BaSbO3 in C2/m, No. 12, on the lattice of BaBiO3
functional: r2SCAN
minimum optical phonon frequency ω_min at the Γ point (imaginary modes negative): -67.55 1/cm

ZrSn2S2Se4 in P3m1, No. 156
functional: PET-OMat-S+D3(BJ) (machine-learned potential)
minimum optical phonon frequency ω_min at the Γ point (imaginary modes negative): 20.57 1/cm

Ag2CaSnS4 in I-42m, No. 121
functional: PET-MAD-S 1.6 (machine-learned potential)
minimum optical phonon frequency ω_min at the Γ point (imaginary modes negative): 24.71 1/cm

HfMoSi2C4 in P3m1
functional: PBEsol
minimum optical phonon frequency ω_min at the Γ point (imaginary modes negative): 54.97 1/cm

Hf2ZrGa3 in Cmmm, No. 65
functional: PBEsol
minimum optical phonon frequency ω_min at the Γ point (imaginary modes negative): 111.2 1/cm

NaLi2YP2 in P-3m1, No. 164, on the lattice of NaLi2AcP2
functional: r2SCAN
minimum optical phonon frequency ω_min at the Γ point (imaginary modes negative): 89.03 1/cm
ε_∞ (isotropic average): 8.708
isotropically averaged refractive index n(λ → ∞): 2.951

CrSnO4 in P213
functional: r2SCAN
minimum optical phonon frequency ω_min at the Γ point (imaginary modes negative): 58.88 1/cm

Hg3Cd3S5Se in P3m1, No. 156
functional: r2SCAN
minimum optical phonon frequency ω_min at the Γ point (imaginary modes negative): 15.64 1/cm
average lattice thermal conductivity at 300 K: 1.000 W/m-K
phonon thermal conductivity κ_ph in the plane normal to c at 300 K: 1.296 W/m-K
isotopically pure lattice thermal conductivity κ_pure at 300 K, averaged over x, y and z: 1.021 W/m-K

Zr4RuCu in Cmmm
functional: r2SCAN
minimum optical phonon frequency ω_min at the Γ point (imaginary modes negative): 99.29 1/cm

BiYO3 in R-3, No. 148
functional: r²SCAN+D3(BJ)
minimum optical phonon frequency ω_min at the Γ point (imaginary modes negative): 110.3 1/cm

purple plague (AuAl2)
functional: optB86b-vdW
minimum optical phonon frequency ω_min at the Γ point (imaginary modes negative): 224.6 1/cm

MgTiTeO6 in P312
functional: r2SCAN
minimum optical phonon frequency ω_min at the Γ point (imaginary modes negative): 89.88 1/cm
ε_∞ (isotropic average): 4.197
isotropically averaged refractive index n(λ → ∞): 2.049
refractive index difference n_e − n_o: -0.369

In4GeSb2S in I-42m
functional: PET-MAD-S 1.6 (machine-learned potential)
minimum optical phonon frequency ω_min at the Γ point (imaginary modes negative): 39.97 1/cm

MgRuSn in Pmmm
functional: HSE06
minimum optical phonon frequency ω_min at the Γ point (imaginary modes negative): 129.0 1/cm

CdHgSe2 in P3m1
functional: PBEsol
minimum optical phonon frequency ω_min at the Γ point (imaginary modes negative): 20.49 1/cm

La6Pb3O2 in I4/mmm, on the lattice of La6Sn3O2
functional: MACE-MPA-0 (machine-learned potential)
minimum optical phonon frequency ω_min at the Γ point (imaginary modes negative): 32.18 1/cm

Ni2B (dinickel boride) in I4/mcm, No. 140, at 4.5 GPa
functional: r2SCAN
minimum optical phonon frequency ω_min at the Γ point (imaginary modes negative): 167.0 1/cm

hexagonal magnesium boron nitride, -1.5% uniaxial strain along [1-100]
functional: PBEsol
minimum optical phonon frequency ω_min at the Γ point (imaginary modes negative): 47.23 1/cm

Mo2Ru3Ni in P-6m2, No. 187, +2.25% shear strain between [11-20] and [1-100]
functional: SevenNet-l3i5 (machine-learned potential)
minimum optical phonon frequency ω_min at the Γ point (imaginary modes negative): 37.28 1/cm

LuLi2GaS4 in I-4
functional: r2SCAN
minimum optical phonon frequency ω_min at the Γ point (imaginary modes negative): 91.62 1/cm

Ti2TaMo3 in P2/m, No. 10
functional: EAM (force field)
minimum optical phonon frequency ω_min at the Γ point (imaginary modes negative): 86.08 1/cm

Ni2PdS4 in Cmmm, No. 65
functional: PET-MAD-S 1.6 (machine-learned potential)
minimum optical phonon frequency ω_min at the Γ point (imaginary modes negative): 92.86 1/cm

RbNa2AgO2 in Pnnm, No. 58
functional: r2SCAN
minimum optical phonon frequency ω_min at the Γ point (imaginary modes negative): 42.23 1/cm

Bi4Sb2S3 in P-3m1, No. 164
functional: r²SCAN+D3(BJ)
minimum optical phonon frequency ω_min at the Γ point (imaginary modes negative): -51.42 1/cm